Calculations on orthorhombic Cu2SrO3 (Cmmm, No. 65) with r2SCAN+U, with HSE06's ε∞ yield a highest optical phonon frequency for q → 0 including the nonanalytic term of 696 cm⁻¹ and a Δn(0) of 0.53.
Calculations on rhombohedral Rh3FeO6 (R3, No. 146) with r2SCAN+U, with PBEsol+U's ε∞ yield a highest optical phonon frequency for q → 0 including the nonanalytic term of 630 cm⁻¹.
Calculations on Na5Mn2AlF12 (P-1) with r2SCAN+U, with HSE06's ε∞ yield a highest optical phonon frequency for q → 0 including the nonanalytic term of 686 cm⁻¹ and a dielectric factor 1/ε∞ − 1/ε0 in the Fröhlich coupling of 0.411.
With r2SCAN+U, with HSE06's ε∞, we obtain for NiNb2O6 (Pbcn) a highest optical phonon frequency for q → 0 including the nonanalytic term of 885 cm⁻¹ and a Δn(0) of 1.86.
Calculations on franklinite (Fe2ZnO4) with r2SCAN+U, with HSE06's ε∞ yield a highest optical phonon frequency for q → 0 including the nonanalytic term of 662 cm⁻¹.
Calculations on NiTi2O5 (Cmcm) with r2SCAN+U, with HSE06's ε∞ yield a highest optical phonon frequency for q → 0 including the nonanalytic term of 889 cm⁻¹ and a Δn(0) of 0.61.
With r2SCAN+U, with HSE06's ε∞, we obtain for triclinic FeMgP2O7 (P-1, No. 2) a highest optical phonon frequency for q → 0 including the nonanalytic term of 1249 cm⁻¹ and a dielectric factor 1/ε∞ − 1/ε0 in the Fröhlich coupling of 0.219.
Calculations on rhombohedral Nb3ScO6 (R-3, No. 148) with r2SCAN, with PBEsol+U's ε∞ yield a highest optical phonon frequency for q → 0 including the nonanalytic term of 766 cm⁻¹.